{"formula": "gas-phase reaction AlCl2 → AlCl + Cl", "xc": "a collision-limit estimate on ωB97M-V//PBE0-D3(BJ)", "remark": "not checked against measurements", "log10 of the upper-bound first-order rate constant (s⁻¹) in the high-pressure limit at 200 °C": -15.4, "log10 of the upper-bound first-order rate constant (s⁻¹) in the high-pressure limit at 300 °C": -10.1, "log10 of the upper-bound first-order rate constant (s⁻¹) in the high-pressure limit at 400 °C": -6.3}
{"formula": "gas-phase reaction In(dmae) → In + dmae", "case": "dmae: 2-dimethylaminoethoxo", "xc": "a collision-limit estimate on r²SCAN-D4//PBE0-D3(BJ)", "remark": "not checked against measurements; spin-orbit coupling is treated only roughly", "log10 of the upper-bound first-order rate constant (s⁻¹) in the high-pressure limit at 200 °C": -20.8, "log10 of the upper-bound first-order rate constant (s⁻¹) in the high-pressure limit at 300 °C": -14.2, "log10 of the upper-bound first-order rate constant (s⁻¹) in the high-pressure limit at 400 °C": -9.6}
{"formula": "gas-phase reaction Mo(NEtMe)5 → Mo(NEtMe)4 + NEtMe", "xc": "a collision-limit estimate on ωB97M(2)//PBE0-D3(BJ)", "remark": "not checked against measurements", "log10 of the upper-bound first-order rate constant (s⁻¹) in the high-pressure limit at 200 °C": 6.3, "log10 of the upper-bound first-order rate constant (s⁻¹) in the high-pressure limit at 300 °C": 8.6, "log10 of the upper-bound first-order rate constant (s⁻¹) in the high-pressure limit at 400 °C": 10.3}
{"formula": "the gas-phase reaction Ti(NH2)2(NMe2)2 → Ti(NH2)(NMe2)2 + NH2", "xc": "a collision-limit estimate on ωB97M-V//PBE0-D3(BJ)", "remark": "not checked against measurements", "log10 of the upper-bound first-order rate constant (s⁻¹) in the high-pressure limit at 200 °C": -21.0, "log10 of the upper-bound first-order rate constant (s⁻¹) in the high-pressure limit at 300 °C": -14.2, "log10 of the upper-bound first-order rate constant (s⁻¹) in the high-pressure limit at 400 °C": -9.4}
{"formula": "gas-phase reaction MnCp(CO)2(PH3) → MnCp(CO)(PH3) + CO", "xc": "a collision-limit estimate on ωB97M(2)//PBE0-D3(BJ)", "remark": "not checked against measurements; far from the other functionals", "log10 of the upper-bound first-order rate constant (s⁻¹) in the high-pressure limit at 200 °C": -14.9, "log10 of the upper-bound first-order rate constant (s⁻¹) in the high-pressure limit at 300 °C": -9.0, "log10 of the upper-bound first-order rate constant (s⁻¹) in the high-pressure limit at 400 °C": -4.9}
{"formula": "gas-phase reaction Zr(OMe)4(NMe3) → Zr(OMe)4 + NMe3", "xc": "a collision-limit estimate on CCSD(T)//PBE0-D3(BJ)", "remark": "not checked against measurements", "log10 of the upper-bound first-order rate constant (s⁻¹) in the high-pressure limit at 200 °C": 8.7, "log10 of the upper-bound first-order rate constant (s⁻¹) in the high-pressure limit at 300 °C": 10.1, "log10 of the upper-bound first-order rate constant (s⁻¹) in the high-pressure limit at 400 °C": 11.1}
{"formula": "gas-phase reaction SiH2(NCMe) → SiH2 + MeCN", "case": "NCMe: acetonitrile", "xc": "a collision-limit estimate on ωB97M(2)//PBE0-D3(BJ)", "remark": "not checked against measurements", "log10 of the upper-bound first-order rate constant (s⁻¹) in the high-pressure limit at 200 °C": 7.6, "log10 of the upper-bound first-order rate constant (s⁻¹) in the high-pressure limit at 300 °C": 9.2, "log10 of the upper-bound first-order rate constant (s⁻¹) in the high-pressure limit at 400 °C": 10.3}
{"formula": "the gas-phase reaction Zr(allyl)(NMe2)3 → Zr(NMe2)3 + allyl", "xc": "a collision-limit estimate on CCSD(T)//PBE0-D3(BJ)", "remark": "not checked against measurements; the program warned about an electronic state", "log10 of the upper-bound first-order rate constant (s⁻¹) in the high-pressure limit at 200 °C": -11.1, "log10 of the upper-bound first-order rate constant (s⁻¹) in the high-pressure limit at 300 °C": -5.9, "log10 of the upper-bound first-order rate constant (s⁻¹) in the high-pressure limit at 400 °C": -2.2}
{"formula": "gas-phase reaction ReBr6 → ReBr5 + Br", "xc": "a collision-limit estimate on r²SCAN-D4//PBE0-D3(BJ)", "remark": "not checked against measurements; spin-orbit coupling is treated only roughly", "log10 of the upper-bound first-order rate constant (s⁻¹) in the high-pressure limit at 200 °C": 6.1, "log10 of the upper-bound first-order rate constant (s⁻¹) in the high-pressure limit at 300 °C": 7.9, "log10 of the upper-bound first-order rate constant (s⁻¹) in the high-pressure limit at 400 °C": 9.3}
{"formula": "gas-phase reaction As(OSiMe3)3 → As(OSiMe3)2 + OSiMe3", "xc": "a collision-limit estimate on ωB97M(2)//PBE0-D3(BJ)", "remark": "not checked against measurements", "log10 of the upper-bound first-order rate constant (s⁻¹) in the high-pressure limit at 200 °C": -23.9, "log10 of the upper-bound first-order rate constant (s⁻¹) in the high-pressure limit at 300 °C": -16.1, "log10 of the upper-bound first-order rate constant (s⁻¹) in the high-pressure limit at 400 °C": -10.6}
{"formula": "gas-phase reaction ZnMe(CF3) → Zn(CF3) + Me", "xc": "a collision-limit estimate on PBE0-D3(BJ)", "remark": "not checked against measurements", "log10 of the upper-bound first-order rate constant (s⁻¹) in the high-pressure limit at 200 °C": -15.0, "log10 of the upper-bound first-order rate constant (s⁻¹) in the high-pressure limit at 300 °C": -9.2, "log10 of the upper-bound first-order rate constant (s⁻¹) in the high-pressure limit at 400 °C": -5.1}
{"formula": "gas-phase reaction InMeF2 → InF2 + Me", "xc": "a collision-limit estimate on CCSD(T)//PBE0-D3(BJ)", "remark": "not checked against measurements", "log10 of the upper-bound first-order rate constant (s⁻¹) in the high-pressure limit at 200 °C": -11.5, "log10 of the upper-bound first-order rate constant (s⁻¹) in the high-pressure limit at 300 °C": -6.3, "log10 of the upper-bound first-order rate constant (s⁻¹) in the high-pressure limit at 400 °C": -2.7}
{"formula": "gas-phase reaction SnF4(PH3) → SnF4 + PH3", "xc": "a collision-limit estimate on ωB97M-V//PBE0-D3(BJ)", "remark": "not checked against measurements", "log10 of the upper-bound first-order rate constant (s⁻¹) in the high-pressure limit at 200 °C": 11.0, "log10 of the upper-bound first-order rate constant (s⁻¹) in the high-pressure limit at 300 °C": 12.0, "log10 of the upper-bound first-order rate constant (s⁻¹) in the high-pressure limit at 400 °C": 12.7}
{"formula": "gas-phase reaction Mo(NMe2)6 → Mo(NMe2)5 + NMe2", "xc": "a collision-limit estimate on ωB97M(2)//PBE0-D3(BJ)", "remark": "not checked against measurements", "log10 of the upper-bound first-order rate constant (s⁻¹) in the high-pressure limit at 200 °C": -0.8, "log10 of the upper-bound first-order rate constant (s⁻¹) in the high-pressure limit at 300 °C": 3.2, "log10 of the upper-bound first-order rate constant (s⁻¹) in the high-pressure limit at 400 °C": 5.9}
{"formula": "gas-phase reaction Pt(CO)3(PF3) → Pt(CO)3 + PF3", "xc": "a collision-limit estimate on r²SCAN-D4//PBE0-D3(BJ)", "remark": "not checked against measurements", "log10 of the upper-bound first-order rate constant (s⁻¹) in the high-pressure limit at 200 °C": 9.3, "log10 of the upper-bound first-order rate constant (s⁻¹) in the high-pressure limit at 300 °C": 10.9, "log10 of the upper-bound first-order rate constant (s⁻¹) in the high-pressure limit at 400 °C": 12.1}
{"formula": "the gas-phase reaction ZrEtCl3 → ZrEtCl2 + Cl", "xc": "a collision-limit estimate on CCSD(T)//PBE0-D3(BJ)", "remark": "not checked against measurements", "log10 of the upper-bound first-order rate constant (s⁻¹) in the high-pressure limit at 200 °C": -37.4, "log10 of the upper-bound first-order rate constant (s⁻¹) in the high-pressure limit at 300 °C": -27.9, "log10 of the upper-bound first-order rate constant (s⁻¹) in the high-pressure limit at 400 °C": -21.3}